DFT results

HISS + one-dimensional multiphonon theory with HSE06 coupling gives the complex formed by an indium substitutional on hafnium and a hydrogen interstitial in monoclinic HfO₂ (net spin 1 μB at charge -1 and 0 μB at charge -2, in a metastable form at charge -1) (remark: one charge is never the lowest (negative U); the pair isn't bound at some charges; such values missed their lab check badly, and real capture can be far faster) an electron capture cross section by direct multiphonon emission at 300 K for the defect in charge state -1 of 3.9e-19 cm². HSE06 + one-dimensional multiphonon theory gives the complex formed by a fluorine substitutional on oxygen and an oxygen vacancy in quartz (SiO₂) in P3₂21, #154 (net spin 1 μB at charge 0 and 0 μB at charge -1, in a metastable form at charge 0) (remark: it has rearranged away from the named sites; one vibration describes it poorly; near or past the s-wave limit, so it only shows fast capture; such values missed their lab check badly, and real capture can be far faster) an electron capture cross section by direct multiphonon emission at 300 K for the defect in charge state 0 of 2.5e-13 cm², an electron capture cross section by direct multiphonon emission at 150 K for the defect in charge state 0 of 3.5e-13 cm², an electron capture cross section by direct multiphonon emission at 450 K for the defect in charge state 0 of 2e-13 cm², an electron capture coefficient C_n at 300 K by direct multiphonon capture, initial charge state 0 of 4.2e-06 cm³/s and an E_σ for electron capture near 300 K, initial charge state q = 0 of -0.01 eV. r2SCAN + one-dimensional multiphonon theory with HSE06 coupling gives the complex formed by a magnesium substitutional on hafnium and a hydrogen interstitial in ZrHfO₄ in Pc, #7 (net spin 1 μB at charge -2 and 0 μB at charge -3) (remark: one charge is never the lowest (negative U); the pair isn't bound at some charges; one vibration describes it poorly; the host also self-traps holes; from an extrapolated curve; other routes probably dominate; such values missed their lab check badly, and real capture can be far faster) a direct NMP hole capture cross section, 300 K, charge state -3 of 8.9e-15 cm². r2SCAN + one-dimensional multiphonon theory with HSE06 coupling predicts that In on Si's site next to interstitial Ni in diamond cubic Si in Fd-3m (net spin 1 μB at charge 0 and 0 μB at charge -1, in a metastable form at charge -1) (remark: other routes probably dominate; depends on where the coupling is taken; such values missed their lab check badly, and real capture can be far faster) has an electron capture cross section by direct multiphonon emission at 300 K for the defect in charge state 0 of 1e-18 cm². HISS + one-dimensional multiphonon theory with HSE06 coupling predicts that the complex formed by a vanadium substitutional on silicon and a hydrogen interstitial in 4H-SiC (on the quasi-cubic site of Si, net spin 1 μB at charge -1 and 2 μB at charge -2) (remark: such values missed their lab check badly, and real capture can be far faster) has an electron capture cross section by direct multiphonon emission at 300 K for the defect in charge state -1 of 2e-19 cm². HSE06 + one-dimensional multiphonon theory gives Tc on Ti's site in tetragonal SrTiO3 in I4/mcm (net spin 0 μB at charge +3 and 1 μB at charge +2) (remark: the carrier changes its orbital on the way; depends on the cell's size; may include a distortion of the host itself; from an extrapolated curve; other routes probably dominate; such values missed their lab check badly, and real capture can be far faster) an electron capture cross section by direct multiphonon emission at 300 K for the defect in charge state +3 of 1.6e-19 cm², an electron capture cross section by direct multiphonon emission at 150 K for the defect in charge state +3 of 7.9e-20 cm², an electron capture cross section by direct multiphonon emission at 450 K for the defect in charge state +3 of 4.7e-19 cm², an electron capture coefficient C_n at 300 K by direct multiphonon capture, initial charge state +3 of 1.8e-12 cm³/s and an E_σ for electron capture near 300 K, initial charge state q = +3 of 0.05 eV. DD-r2SCAN + one-dimensional multiphonon theory with HSE06 coupling predicts that a silver substitutional on gallium in cubic GaP (net spin 3 μB at charge +1 and 2 μB at charge 0) (remark: the spin is unsure; such values missed their lab check badly, and real capture can be far faster) has a direct NMP hole capture cross section, 300 K, charge state 0 of 1.6e-14 cm². HSE06 + one-dimensional multiphonon theory gives Ge on Cd's site in zinc-blende CdTe in F-43m (net spin 0 μB at charge +2 and 1 μB at charge +1) (remark: other routes probably dominate; depends on where the coupling is taken; such values missed their lab check badly, and real capture can be far faster) a direct NMP hole capture cross section, 300 K, charge state +1 of 1e-19 cm², a direct NMP hole capture cross section, 150 K, charge state +1 of 2.8e-20 cm², a direct NMP hole capture cross section, 450 K, charge state +1 of 1.6e-19 cm², a nonradiative hole capture coefficient at 300 K, direct multiphonon emission, for a centre initially in charge state +1 of 1.3e-12 cm³/s and an activation energy of the hole capture cross section near 300 K for charge state +1 of 0.04 eV.